Calculated properties

Calculations on the gas-phase ion-pair formation e⁻ + TiF4(PMe3) → TiF3(PMe3)⁺ + F⁻ + e⁻ with PBE0-D3(BJ)//ωB97X-D3(BJ) (remark: not checked against measurements) yield a thermochemical threshold Eth(0 K) of 8.46 eV.
Calculations on a 3-layer MoS₂ slab with the stacking sequence AbA BcB CaC (stacking listed bottom to top, anions in uppercase) with HSE06 on r2SCAN+rVV10 geometries (remark: not checked against measurements) yield a mean on-site electrostatic potential of layer 2 with respect to that of layer 1 (layers labeled from the bottom) of -43.5 mV and a mean on-site electrostatic potential of layer 3 with respect to that of layer 2 (layers labeled from the bottom) of -56.4 mV.
With rev-vdW-DF2, we obtain for the band of the symmetric stretch of H bonded to B and Ge (mixed with the antisymmetric stretch of H bonded to B and Ge; one mode per cell) at the reacting site after the step B2H6(g) → BH3* + BH3(g) (at the two atoms of one dimer (bare Ge and bare Ge)) on otherwise H-covered Si(001)-2×1, with its top layer of Ge (A_cell = 2.4 nm²) (remark: not checked against measurements; the product may have lower forms) an out-of-plane IR intensity per cell of 0.1 km/mol.
With HSE06 on r2SCAN+rVV10 geometries, we obtain for Ruddlesden-Popper-type Sr₅Ti₄O₁₃ ((001) film at +1% biaxial strain, space group Cmc21) (remark: not checked against measurements; its symmetry isn't settled) a computed bandgap of 3.38 eV.
With r2SCAN-D4//ωB97X-D3(BJ), we obtain for the gas-phase dissociative ionization e⁻ + Ru(allyl)Br(CO)2 → RuBr(CO)2⁺ + allyl + 2 e⁻ (remark: not checked against measurements) a thermochemical threshold Eth(0 K) of 10.93 eV.
With r2SCAN+rVV10, we obtain for the reaction MoOCl4 → MoOCl3* + Cl* at a full inhibitor layer of acetylacetone (enol) (bound by Hacac → C5H7O2* + ½ H2; 3.3 per nm²) on bare Mo(110) (1.54 nm² cell) (remark: an unconfirmed saddle) a smaller reactive Mo-Cl separation at the transition state of 2.60 Å and a longer reacting Mo-Cl distance at the transition state of 2.92 Å.
Calculations on the reaction SiCl4(g) → SiCl3* + Cl* (dissociative adsorption) at the two atoms of one dimer (bare Ge and bare Ge) on otherwise H-terminated Si(001)-(2×1) (lateral cell area of 2.36 nm²) with RPBE//r2SCAN+rVV10 (remark: r2SCAN+rVV10 missed its lab check on barriers) yield an activation energy from the adsorbed state of 0.64 eV, a saddle-point energy relative to the separated reactants of 0.92 eV, a reverse barrier of 1.72 eV and an overall reaction barrier, maximum energy rise from any state to a subsequent state of 0.92 eV.
Calculations on the elementary step CF₂C(O)CHC(CF₃)O* + * → CF₃C(O)CHC(CF)O* + F* on Ru(0001) with optB88-vdW//rev-vdW-DF2 (remark: not checked against measurements) yield a surface reaction energy ΔE, each adsorbate in its own cell of -0.49 eV.
With HSE06, we obtain for Mg_{Ti} in rutile (titanium dioxide) (charge -1, spin 1/2, about Cs symmetry, nucleus: Ti with 6 O at 1.85 to 2.10 Å, 2.1 Å from the atom with the most spin) (remark: this charge is never the stable one) a smallest-magnitude principal value of the ⁴⁷Ti hyperfine tensor of 2.77 MHz, an intermediate-magnitude principal value of the ⁴⁷Ti hyperfine tensor of 3.20 MHz, a ⁴⁷Ti hyperfine matrix eigenvalue with the largest absolute value of 3.49 MHz and an a_iso^core(⁴⁷Ti) of -1.14 MHz.
With HSE06 on r2SCAN+rVV10 geometries, we obtain for a freestanding (101)-oriented HfO₂ thin film 8 cation layers thick, cut from the ferroelectric orthorhombic Pca2_1 phase (polar axis ∥ c, biaxial strain ε = +1.5%, 1 × (OH⁻ on the +P face, H⁺ on the −P face) added per 37 Å² surface cell) (remark: not checked against measurements) a surface formation energy (mean of both faces, relative to the equally strained crystal and free H2O at 0 K) of 1.24 J/m², an energy relative to the bulk monoclinic (P21/c) phase without strain and free H2O at 0 K of 449.9 meV per cation, a ΔE_bulk of the parent crystal at the same strain vs. the strain-free m-phase (P21/c) of 88.0 meV per cation and a ΔE_rxn per pair of charges added to the faces (clean-slab reference, H₂O consumed, exothermic if negative) of -2.798 eV.
Calculations on the reaction SiH2Cl* → SiHCl* + H* on Si-terminated HfSi(210) (axes b < c < a) with harmonic transition-state theory on r2SCAN+rVV10//rev-vdW-DF2 (remark: the same calculation in rev-vdW-DF2 missed its lab check on barriers) yield a 200 °C forward rate constant, log10(k/s⁻¹) of 10.4, a 300 °C forward rate constant, log10(k/s⁻¹) of 10.9, a 400 °C forward rate constant, log10(k/s⁻¹) of 11.2 and a log10 kb (s⁻¹ per site, unit coverages) at 300 °C of 10.9.
Calculations on a Zn atom (bonded to 4 O; 2.98 Å from the defect) at an O vacancy holding two H (charge +2; as one H on metal and a hydroxyl; the missing O was bonded to 2 In and 1 Zn; nearest metals In at 2.0 Å, Zn at 2.5 Å, Zn at 2.8 Å, Zn at 3.7 Å and Ga at 4.0 Å) in amorphous InGaZnO4 of low density (4.75 g/cm³) with r2SCAN (remark: not checked against measurements; a learned potential made the glass; includes a lasting rearrangement of the glass; without the cell's charged background, about 0.2 eV higher per unit of positive charge; with the core hole its sign may differ) yield an initial-state Zn 1s binding energy relative to the average for zinc in the defect-free film of -0.28 eV and an initial-state chemical shift of the Zn 1s XPS binding energy from the same atom's defect-free value of 0.25 eV.
With ωB97M-V//r2SCAN+rVV10, we obtain for atomic F on the mono-H Ge(100) 2×1 dimer surface (θ = 0.78 nm⁻²) (remark: not checked against measurements; a bond of the surface opens) an adsorption energy, negative when adsorption is favourable of -3.12 eV and an Ead referenced to 0.5 F₂ of -2.30 eV.
With r2SCAN+rVV10, we obtain for one Fe atom on free-standing graphene with a six-atom hole (one ring) whose 6 rim atoms each carry one H (where it lands) (remark: this method missed its lab check) a d⊥ from the sheet mid-plane of 1.47 Å.
With RPBE//rev-vdW-DF2, we obtain for NH₃* → NH₂* + H* on Ir(111) already carrying 7.8 × 10¹⁴ NH/cm² (lateral cell area: 1.03 nm²) an Ea of the reverse step, with the products adsorbed apart as the reference of 0.80 eV, a saddle-point energy with respect to the gaseous reactant of 1.37 eV and a transition-state energy relative to that on the clean surface, both referenced to the gas phase of 0.73 eV.
With r2SCAN+rVV10//rev-vdW-DF2, we obtain for C₂H₆ adsorbed on the Al-terminated (110) surface of γ-TiAl (remark: the same calculation in rev-vdW-DF2 missed its lab check on binding energies; the slab's lower magnetic state isn't used) a harmonic ΔG_ads at 200 °C, 10 Pa of 0.75 eV, a harmonic ΔG_ads at 300 °C, 10 Pa of 0.94 eV and a harmonic ΔG_ads at 400 °C, 10 Pa of 1.11 eV.
Calculations on the surface reaction cyclo[C(CH₂CH₃)CH₂CH₂CH₂CH₂](ads) → cyclo[C(CH₂CH₃)CH₂CH₂CH₂CH](ads) + H(ads) on IrAl(110) with mixed Al/Ir termination with r2SCAN+rVV10//rev-vdW-DF2 (remark: the same calculation in rev-vdW-DF2 missed its lab check) yield an energy barrier for the surface reaction from the adsorbed initial state of 0.46 eV.
With r2SCAN+rVV10, we obtain for MoF₆ on clean RuO₂(110) (non-dissociative adsorption, θ = 0.85 nm⁻²) (remark: the slab's magnetism is unchecked; the slab's magnetism is probably much exaggerated; at best metastable, as a reacted form is lower in r2SCAN+rVV10) a net Bader charge of the adsorbate of -0.69 e, an adsorbate-induced work-function shift, Δφ of 0.81 eV and an absolute Hirshfeld spin moment of the adsorbate of 0.90 Bohr magnetons.
With r2SCAN, we obtain for an O atom (bonded to 1 In, 1 Ga and 1 Zn; to 2 In and 1 Ga without the defect; 3.16 Å from the defect) at interstitial H (charge -1; as H on metal; nearest metals Ga at 1.6 Å, Zn at 2.1 Å, In at 3.1 Å, Zn at 3.2 Å and In at 3.3 Å) in amorphous In-Ga-Zn oxide (In:Ga:Zn = 3:1:2) (remark: such values missed their lab check; a learned potential made the glass; usually not the lowest form at this charge; includes a lasting rearrangement of the glass) a NQCC C_Q for ¹⁷O of -3.94 MHz and a quadrupolar asymmetry of 0.30.
With transition-state theory on r2SCAN+rVV10, we obtain for the reaction O-H* + MoO2Cl2 → O-MoO2Cl* + HCl at a full inhibitor layer of (dimethylamino)trimethylsilane (bound by SiMe3(NMe2) + H* → SiC3H9* + C2H7N; 2.7 per nm²), less one molecule per cell, on amorphous Al₂O₃ with 7.2 OH/nm² (A = 1.11 nm², P = 10 Pa) (remark: not checked against measurements; one patch of a glass that a learned potential made; the slab has a lower form; with estimated vibrations) a log10 of the net turnover frequency in s⁻¹ at 250 °C, neglecting competing reactions of 4.2, a log10 of the net turnover frequency in s⁻¹ at 400 °C, neglecting competing reactions of 4.1 and a log10 of the net turnover frequency in s⁻¹ at 550 °C, neglecting competing reactions of 3.9.
Calculations on the 180° domain wall parallel to (101̄0) in Ga₀.₉₁₇La₀.₀₈₃N (wurtzite, P6_3mc) (IDB* (zigzag) domain wall, one random supercell of 216 sites, no configurational averaging) with r2SCAN+rVV10 yield an a (single domain) of 3.244 Å and a c-axis lattice parameter (single domain) of 5.263 Å.
With HSE06 + Boltzmann transport with a constant mean free path, we obtain for Nb₅Si₃B (space group P6₃/mcm) (at the r2SCAN equilibrium geometry) (remark: the same calculation in r2SCAN missed its lab check; the mean Hall coefficient's sign depends on the scattering that is assumed) an ordinary RH at 295 K (H ∥ a, low-field limit, negative if electron-like) of -0.953 ×10⁻¹⁰ m³/C, a normal Hall coefficient at 295 K in a weak magnetic field parallel to c (negative for n-type conduction) of 4.62 ×10⁻¹⁰ m³/C and an ordinary ⟨RH⟩ (295 K, B → 0, orientation average) of 0.904 ×10⁻¹⁰ m³/C.
Calculations on Ni(111) with an adsorbed Me-amd layer (0.85 nm² cell, Me-amd: N,N'-dimethylacetamidinate) with RPBE//rev-vdW-DF2 (remark: not checked against measurements) yield an integral formation energy per adsorbate at 1.2 nm⁻² coverage, vs. CH₄(g), NH₃(g) and H₂(g) of 5.42 eV, an integral formation energy per adsorbate at 2.4 nm⁻² coverage, vs. CH₄(g), NH₃(g) and H₂(g) of 5.61 eV and an integral formation energy per adsorbate at 3.5 nm⁻² coverage, vs. CH₄(g), NH₃(g) and H₂(g) of 6.19 eV.
With LDA on r2SCAN+rVV10 geometries, we obtain for a shorted capacitor of polar (Pca21) Hf0.5Zr0.5O2 (001) between Mo(110) electrodes (8 cation planes thick, ordered alloy, bcc Mo strained to fit the film, abrupt single-domain model, polarization counted from cubic fluorite, with 1/2 N added for each outermost cation at its top interface, polarized toward the top interface) (remark: not checked against measurements) a normal component of the electric field within the film (negative if directed against the polarisation) of -0.3 MV/cm.